[PBEsol] AuCu3-type ScIn3 (Pm-3m), -0.5% (111) biaxial strain (remark: doubtful): DOS near EF (about ±0.2 eV) = 0.512 states/eV per atom, average Fermi velocity = 5.739 10⁵ m/s